Q: What does PBEsol on HSE06 geometries give for a Si dangling bond (backed by three Si) with N in place of the Si (charge 0; 1.8 Å into the Si from the interface; nearest its centre are N at 0.0 Å, Si at 1.8 Å and Si at 1.8 Å) in a stack of nitrided SiO₂ on (001) silicon (remark: atoms' shifts narrowly missed their lab check; one small model of the interface)?
A: The initial-state Si 2p binding-energy shift caused by the defect (one atom 1.8 Å from the defect's centre, the 3rd highest in value of 3 sorts there) is 0.60 eV, the initial-state Si 2p binding-energy shift caused by the defect (one atom 1.8 Å from the defect's centre, the 2nd highest in value of 3 sorts there) is 0.78 eV, the initial-state Si 2p binding-energy shift caused by the defect (one atom 1.8 Å from the defect's centre, the highest in value of 3 sorts there) is 0.89 eV, the initial-state Si 2p binding-energy shift caused by the defect (one atom 3.1 Å from the defect's centre) is -0.13 eV, the initial-state Si 2p binding-energy shift caused by the defect (one atom 3.2 Å from the defect's centre) is -0.15 eV and the initial-state N 1s binding-energy shift caused by the defect (one atom 3.2 Å from the defect's centre) is 0.15 eV.

Q: What does PBEsol on HSE06 geometries give for interstitial H (charge -1; 1.3 Å into the amorphous SiO2 from the Si0.75Ge0.25/SiO2 interface at the channel's lower face; nearest its centre are H at 0.0 Å, Si at 1.5 Å and H at 2.3 Å) in a stack of HfO₂/SiO₂ gate stack on Si₀.₇₅Ge₀.₂₅(001) biaxially strained to Si (remark: atoms' shifts narrowly missed their lab check; one small model of the interface; the alloy is an ordered stand-in)?
A: The initial-state Si 2p binding-energy shift caused by the defect (one atom 3.8 Å from the defect's centre, the lower in value of 2 sorts there) is -0.04 eV, the initial-state Si 2p binding-energy shift caused by the defect (one atom 3.8 Å from the defect's centre, the higher in value of 2 sorts there) is 0.02 eV and the initial-state O 1s binding-energy shift caused by the defect (one atom 3.9 Å from the defect's centre) is -0.06 eV.

Q: What does PBEsol on HSE06 geometries give for an O vacancy (charge +2; 2.3 Å into the amorphous SiO2 from the interface at the C face (000-1) of 4H-SiC; nearest its centre are Si at 2.0 Å, O at 2.0 Å and O at 2.3 Å) in a stack of nitrided SiO2 on the polar faces of 4H-SiC (remark: atoms' shifts narrowly missed their lab check; one small model of the interface)?
A: The initial-state Si 2p binding-energy shift caused by the defect (one atom 2.0 Å from the defect's centre) is 1.89 eV, the initial-state O 1s binding-energy shift caused by the defect (one atom 2.0 Å from the defect's centre) is 1.90 eV, the initial-state O 1s binding-energy shift caused by the defect (one atom 2.3 Å from the defect's centre) is 1.71 eV, the initial-state O 1s binding-energy shift caused by the defect (one atom 2.5 Å from the defect's centre) is 1.79 eV, the initial-state Si 2p binding-energy shift caused by the defect (one atom 2.8 Å from the defect's centre) is 1.85 eV and the initial-state O 1s binding-energy shift caused by the defect (one atom 2.9 Å from the defect's centre) is 1.44 eV.